Formula & Symmetry & Case & Functional & Remark & Result \\
\hline
aqueous oxidation of the Si-H bond of Si(NH2)3-H (a cluster model of hydrogen-rich nitride or polysilazane) by H2O2 & - & 3 more waters included explicitly, 1 mol dm⁻³ etchant, oxidation proceeds stepwise & LC-ωPBE-D3(BJ)/SMD//B3LYP-D4 & this method missed its lab check; the change with temperature is unreliable; probably overstates the barrier, as another protonated group would leave first & log₁₀(k_TST/s⁻¹) per bond (80 °C, [etchant] = 1 M) 2.6 \\
SiHClI + F⁻ channel of DEA to gaseous SiHFClI & - & - & PBE0-D3(BJ)//ωB97X-D3(BJ) & not checked against measurements & minimum energy thermochemically required for the reaction at 0 K 2.98 eV \\
amorphous In-Zn oxide (In:Zn = 1:3) & - & In atom (bonded to 6 O; 2.59 Å from the defect) at an O vacancy (charge +2; the missing O was bonded to 3 In and 1 Zn; nearest metals In at 2.0 Å, In at 2.2 Å, In at 2.6 Å, Zn at 2.8 Å and Zn at 2.9 Å) & r2SCAN & such values missed their lab check, which had only other elements; a learned potential made the glass; includes a lasting rearrangement of the glass; the sign means little, as η is near 1 & C_Q(¹¹⁵In) 133 MHz; asymmetry parameter of the nuclear quadrupole interaction 0.99 \\
rutile TiO2 with 1 Ti replaced by Al and 1 by V in a supercell of 16 formula units & - & most stable ordering identified (Cm), optimized at zero stress, undistorted rutile axes labeled so that a ≤ b & LDA & the same calculation in r2SCAN+rVV10 missed its lab check; the cell is polar, so this may be a frozen ferroelectric's response; undoped rutile TiO2 comes out much too soft & soft-mode frequency along the a axis 91 cm^-1; b-axis soft-mode frequency 91 cm^-1; ω_soft (E ∥ c) 71 cm^-1; fraction of the a-axis ionic permittivity due to the soft mode 0.21; fraction of the b-axis ionic permittivity due to the soft mode 0.21; fraction of the c-axis ionic permittivity due to the soft mode 0.11 \\
zinc-blende indium monophosphide & - & point defect As(In) & r2SCAN+rVV10 & - & QTAIM charge of the As atom with the defect in the +2 charge state 0.32 e; QTAIM charge of the As atom with the defect in the +1 charge state 0.36 e; QTAIM charge of the As atom with the defect in the 0 charge state 0.39 e \\
anatase TiO2 supercell of 8 formula units with 2 In substituting for Ti and 2 Cl for O & - & clamped single-domain crystal at 0 K, lowest-energy atomic arrangement found, optimized at zero stress, space group Cm, referred to ideal anatase axes a ≤ b & PBEsol & the same calculation in r2SCAN+rVV10 missed its lab check; the anatase cell is probably only metastable & ⟨εs⟩ 16.6; static relative permittivity along the a axis 19.6; static relative permittivity along the b axis 13.3; static relative permittivity along the c axis 16.9 \\
α-quartz silicon(IV) oxide & P3_221 & point defect Al(Si), charge 0, spin 1/2, about C1 symmetry, nucleus: Si with 4 O at 1.59 to 1.67 Å, 1.67 Å from the atom with the most spin & PBEsol on HSE06 geometries & HSE06, which gave the structure, may spread the hole too far; the isotropic part lacks core polarization & isotropic part of the ²⁹Si hyperfine tensor 20.2 MHz; silicon-29 dipolar hyperfine coupling constant (A∥ − A_iso)/2 -0.53 MHz \\
gas-phase dissociative electron attachment e⁻ + ReO(OMe) → Re(OMe)⁻ + O & - & - & PBE0-D3(BJ)//ωB97X-D3(BJ) & not checked against measurements & minimum energy thermochemically required for the reaction at 0 K 6.09 eV \\
vacancy of Se in free-standing monolayer MoSSe (Janus 2H) & - & - & r2SCAN+rVV10 & the carrier is lower when delocalised; such values missed their lab check & charge-state transition level (+1/0) referenced to the VBM -0.42 eV; donor ionization energy (+1/0) 2.09 eV; defect level ε(+1/0) with respect to the vacuum level -6.30 eV \\
SiH4 on a Si(100)-(2×1) slab whose dimers each hold one NH2 and one H, with all NH2 on the same side of the row & - & molecular adsorption, coverage 0.85 nm⁻² & CCSD(T)-corrected RPA+rSE//r2SCAN+rVV10 & not checked against measurements & Ead (negative values indicate attraction to the surface) -0.20 eV \\
bare amorphous Al2O3 & - & surface Al atom (bonded to 3 O, and to C of the adsorbate; 0.2 Å below the adsorbate-free surface's top heavy atom) beside reacted AlMe3 (split into C2H6Al (on Al and O) and CH3 (on Al)), coverage 0.90 per nm² & PBEsol ΔSCF on r2SCAN+rVV10 geometries & its lab check passed, but had no case like this; one small patch, and a learned potential made the glass; other products may be lower & aluminum 2p3/2 core-electron binding energy shift (ΔCEBE) from the same level in the substrate 0.37 eV \\
hexagonal Ti5Si3 (pentatitanium trisilicide) & P6_3/mcm & Ni diffusion via vacancies, substituting for Ti, as a complex with a vacant Ti site & r2SCAN & a lower electronic state may exist & magnetic moment of Ni in the lowest-energy state 0.02 μB; defect relaxation volume in the ground state -14.0 Å3; minimum Ni-Si distance in the ground state 2.52 Å; minimum Ni-Ti distance in the ground state 2.57 Å \\